DFT results

AM05 run on HgTa2O6 (Imm2) finished: theoretical band-gap energy = 1.88 eV
HSE06+D3(BJ) run on La2OS2 (P4/nmm) finished: theoretical band-gap energy = 0.81 eV
HSE06 run on Ni2CoIn3 (Cmmm) (remark: doubtful: it includes the strain energy of another functional's geometry) finished: enthalpy of formation = -0.01 eV/atom
PBEsol run on SbNbO4 (Cmc2_1), biaxially strained by +1.6% in the (001) plane, cell otherwise fixed finished: frequency of the lowest Γ-point optical mode (negative values denote imaginary frequencies) = 43.83 cm⁻¹
PBEsol run on SnZrF6 (Fm-3m) finished: G_H = 15.64 GPa, E_VRH = 42.89 GPa, C11 = 129.4 GPa, C12 = 18.32 GPa, C44 = 4.15 GPa
SOGGA run on Ti4Ru (I4/m) finished: enthalpy of formation = -0.31 eV/atom
PET-OMat-S+D3(BJ) (machine-learned potential) run on SrPtO3 (Cmcm) finished: G_H = 69.49 GPa, E_VRH = 181.2 GPa, ν (Hill average) = 0.304, aggregate compressional wave velocity V_P = 5.313 km s⁻¹, aggregate shear-wave velocity V_S = 2.821 km s⁻¹, Debye temperature derived from elastic moduli = 403.6 K
PET-OMat-S (machine-learned potential) run on ordered In0.8Ga0.2P0.8As0.2 (I-4m2), at 1 gigapascals finished: V/N = 25.4 Å^3/atom